* amorphous ternary oxide containing indium and zinc in a mole ratio of 5 to 1, O atom (bonded to 4 In at 2.10 to 2.35 Å), non-defective cell, melt-quench realization 1: LAK on r2SCAN geometries (remark: such values missed their lab check; a learned potential made the glass) quadrupole coupling C_Q of ¹⁷O -2.90 MHz
* N vacancy near the heterointerface of Al0.25Ga0.75N grown pseudomorphically on GaN(0001), 4.1 Å into the Al0.25Ga0.75N from interface 2, the N face, (000-1), of GaN against Al0.25Ga0.75N, at a site bonded to 1 Al + 3 Ga: HISS (remark: one site in one model; shallow levels aren't counted) stable charge with the Fermi level at the VBM of GaN 3 e, stable charge with the Fermi level at the CBM of GaN -1 e